Calculated properties

r²SCAN+rVV10 gives polar orthorhombic (Pca21) ZrO2 with Ti on 12.5% of the cation sites (stress-free, one quasi-random Zr28Ti4O64 cell, uniform polarization reversal with oxygen crossing the cation planes, through Pbcm) (remark: this method missed its lab check; real films switch at far lower fields) an E<sub>c</sub>,int from the path's maximum slope, forward direction of 11.5 MV/cm and a theoretical intrinsic coercivity from the steepest slope of the polarization-reversal path, backward of 11.5 MV/cm.
DFT (LDA) gives polar Pca2₁ HfO<sub>2</sub> containing Ca on 3.12% of cation sites together with compensating O-site vacancies on 1.56% of O sites ((111) film at -3% biaxial strain, one quasi-random Hf31CaO63 cell, uniform polarization reversal with the polar and spacer layers swapping roles) (remark: the same calculation in r2SCAN+rVV10 missed its lab check; real films switch at far lower fields) an E<sub>c</sub>,int from the path's maximum slope, forward direction of 10.4 MV/cm and a theoretical intrinsic coercivity from the steepest slope of the polarization-reversal path, backward of 6.5 MV/cm.